non-crystalline Si3N4 with 4.3 surface NH2 and 4.3 surface NH per square nanometer, bis(ethylcyclopentadienyl)ruthenium adsorbed on a full inhibitor layer of 1,2,4-triazole (bound by triazole + NH2* → C2H2N3* + NH3; 3.4 per nm²), less one molecule per cell,, supercell area 1.16 nm², p_gas = 10 Pa / transition-state theory on r²SCAN+rVV10 (remark: not checked against measurements; one patch of a glass that a learned potential made; the slab has a lower form; with estimated vibrations) / log10 of the equilibrium fractional coverage by the intact molecule at 250 °C, ignoring reactions: -4.4
a-SiO2 slab with 4.1 surface OH per nm², bis(cyclopentadienyl)dimethylhafnium adsorbed, supercell area 1.45 nm², p_gas = 10 Pa / transition-state theory on rev-vdW-DF2//r²SCAN+rVV10 (remark: not checked against measurements; one patch of a glass that a learned potential made; the slab has a lower form) / log10 of the equilibrium fractional coverage by the intact molecule at 250 °C, ignoring reactions: -4.8
clean (110) surface of tungsten, bis(cyclopentadienyl)dimethylhafnium adsorbed on a full inhibitor layer of bis(dimethylamino)dimethylsilane (bound by SiMe2(NMe2)2 → SiC4H12N* + C2H6N*; 1.3 per nm²), supercell area 1.48 nm², p_gas = 10 Pa / transition-state theory on optB88-vdW//r²SCAN+rVV10 (remark: not checked against measurements; with estimated vibrations) / log10 of the equilibrium fractional coverage by the intact molecule at 250 °C, ignoring reactions: -6.2